Calculated properties

With GGA-PBE, we obtain for Al3PAs2 (I-4m2, no. 119) a static dielectric constant κ of 11.2.
With GGA-PBEsol, we obtain for Ca2NH (P-3m1, no. 164) (uniaxially strained by -1% along [0001]) a static dielectric constant κ of 16.7.
Measurements on unstrained ZrS2 (P-3m1) find a static permittivity of 34.5 (in the basal plane, infrared reflectivity). Calculations on ZrS2 (P-3m1) (-1.5% biaxial strain in the (0001) plane) with PBE+D3(BJ) yield a static dielectric constant κ of 38.0.
Calculations on AgNa2I3 (P-3m1, no. 164) with GGA-PBEsol yield a static dielectric constant κ of 9.8.